First-principles data

## Y2Sc2InN5 (R3m)
DFT (PBE) results
average electron effective mass: 0.34 m_e

## GeScInTe4 (Cmme)
PET-MAD-S 1.6 (machine-learned potential) results
mean atomic volume: 30.3 Å³ per atom

## Fe2OSe (I-4m2)
HSE06 hybrid DFT results
remark: not the ground state
magnetic moment per atom: 1.89 μ_B/atom

## NbSi3C2Ge2 (Amm2), pressure: 2.5 GPa
DFT (PBE) results
computed energy gap: 0.00 eV